At the PBEsol + Kubo-Greenwood level, randomly distributed W_Al substitutional defects in copper dialuminide (CuAl2) in No. 140 (11.9 per 100 lattice sites, or 18% of the Al sites, atoms at rest, averaged over directions) (remark: a cell changed shape, which a film might not allow) shows a ρ0 of 120 μΩ cm and a ρ_res/c (c = defect concentration) of 10 μΩ cm per % of sites.
According to LDA + Kubo-Greenwood on PBEsol geometries, randomly distributed Ta_Ti substitutional defects in titanium disilicide (TiSi2) in No. 70 (11.9 per 100 lattice sites, or 36% of the Ti sites, atoms at rest, averaged over directions) (remark: the extrapolation to zero broadening is over 20% unsure) has a ρ0 of 13.6 μΩ cm and a ρ_res/c (c = defect concentration) of 1.1 μΩ cm per % of sites.
According to LDA + Kubo-Greenwood on PBEsol geometries, randomly distributed Mg_Rh substitutional defects in rhodium metal (Rh) in No. 225 (2.9 per 100 lattice sites, atoms at rest, averaged over directions) has a ρ0 of 9.4 μΩ cm and a ρ_res/c (c = defect concentration) of 3.3 μΩ cm per % of sites.
According to r2SCAN + Kubo-Greenwood on PBEsol geometries, randomly distributed Ru_Ni substitutional defects in nickel monoaluminide (NiAl) in No. 221 (2.8 per 100 lattice sites, or 6% of the Ni sites, atoms at rest, averaged over directions) has a ρ0 of 15.6 μΩ cm and a ρ_res/c (c = defect concentration) of 5.5 μΩ cm per % of sites.
According to LDA + Kubo-Greenwood on PBEsol geometries, randomly distributed Si_Zr substitutional defects in zirconium disilicide (ZrSi2) in No. 63 (11.8 per 100 lattice sites, or 35% of the Zr sites, atoms at rest, averaged over directions) (remark: the lattice partly rebuilt itself on relaxing; not fully relaxed) has a ρ0 of 150 μΩ cm and a ρ_res/c (c = defect concentration) of 13 μΩ cm per % of sites.
At the PBEsol + Kubo-Greenwood level, randomly distributed Ru_Ti substitutional defects in titanium mononitride (TiN) in No. 225 (2.9 per 100 lattice sites, or 6% of the Ti sites, atoms at rest, averaged over directions) shows a ρ0 of 35.5 μΩ cm and a ρ_res/c (c = defect concentration) of 12 μΩ cm per % of sites.
At the LDA + Kubo-Greenwood on PBEsol geometries level, Ni36Al24O40 (amorphous) (melt-quenched, begun with parallel moments, atoms at rest, two spin channels in parallel) (remark: the same calculation in PBEsol missed its lab check on glasses; the cells have too few levels near the Fermi level for a sure extrapolation; spin mixing could raise it; the true value may be far higher, owing to localization; its elements have begun to separate, so it may depend on the cell's size; one sample has a void; a learned potential made the glass) shows a zero-temperature resistivity of 651 μΩ cm.
According to PBEsol + Kubo-Greenwood, amorphous Ru45W30N25 (melt-quenched, atoms at rest) (remark: the same calculation in r2SCAN missed its lab check on glasses; a learned potential made the glass) has a zero-temperature resistivity of 156 μΩ cm.
At the PBEsol + Kubo-Greenwood level, a random distribution of aluminum vacancies in ruthenium aluminide (RuAl) in No. 221 (2.8 per 100 lattice sites, or 6% of the Al sites, begun with parallel moments, atoms at rest, averaged over directions, two spin channels in parallel) (remark: spin mixing could raise it; relaxed without spin) shows a ρ0 of 16.9 μΩ cm and a ρ_res/c (c = defect concentration) of 6.0 μΩ cm per % of sites.
At the PBEsol + Kubo-Greenwood level, Ru54Al36C10 (amorphous) (melt-quenched, atoms at rest) (remark: the same calculation in r2SCAN missed its lab check on glasses; a learned potential made the glass) shows a zero-temperature resistivity of 201 μΩ cm.
At the PBEsol + Kubo-Greenwood level, randomly distributed Si_Ca substitutional defects in calcium monosilicide (CaSi) in No. 63 (6.2 per 100 lattice sites, or 12% of the Ca sites, atoms at rest, averaged over directions) (remark: the true value may be far higher, owing to localization; the host has few or slow carriers, so it may be off severalfold; many defects may have changed form on relaxing) shows a ρ0 of 263 μΩ cm and a ρ_res/c (c = defect concentration) of 42 μΩ cm per % of sites.
According to PBEsol + Kubo-Greenwood, randomly located oxygen interstitial defects (O_i) in Mo3Al in No. 223 (3.1 per 100 lattice sites, atoms at rest, averaged over directions) (remark: not checked against measurements) has a ρ0 of 68.6 μΩ cm and a ρ_res/c (c = defect concentration) of 22 μΩ cm per % of sites.
At the PBEsol + Kubo-Greenwood level, randomly distributed Pd_Cu substitutional defects in copper (Cu) in No. 225 (5.8 per 100 lattice sites, atoms at rest, averaged over directions) shows a ρ0 of 4.3 μΩ cm and a ρ_res/c (c = defect concentration) of 0.75 μΩ cm per % of sites.
At the r2SCAN + Kubo-Greenwood on PBEsol geometries level, randomly distributed Al_Y substitutional defects in Al3Y in No. 194 (6.2 per 100 lattice sites, or 25% of the Y sites, atoms at rest, averaged over directions) (remark: over 15% unsure, as the sampled cells differ) shows a ρ0 of 54.7 μΩ cm and a ρ_res/c (c = defect concentration) of 8.8 μΩ cm per % of sites.
According to LDA + Kubo-Greenwood on PBEsol geometries, randomly distributed Rh_Ta substitutional defects in tantalum metal (Ta) in No. 229 (12.0 per 100 lattice sites, atoms at rest, averaged over directions) has a ρ0 of 31.9 μΩ cm and a ρ_res/c (c = defect concentration) of 2.7 μΩ cm per % of sites.
According to LDA + Kubo-Greenwood on PBEsol geometries, a random distribution of copper vacancies in Cu2Al3 in No. 164 (6.0 per 100 lattice sites, or 15% of the Cu sites, atoms at rest, averaged over directions) has a ρ0 of 17.0 μΩ cm and a ρ_res/c (c = defect concentration) of 2.8 μΩ cm per % of sites.
At the r2SCAN + Kubo-Greenwood on PBEsol geometries level, randomly distributed W_Ni substitutional defects in nickel monosilicide (NiSi) in No. 62 (12.0 per 100 lattice sites, or 24% of the Ni sites, atoms at rest, averaged over directions) (remark: a cell changed shape, which a film might not allow) shows a ρ0 of 207 μΩ cm and a ρ_res/c (c = defect concentration) of 17 μΩ cm per % of sites.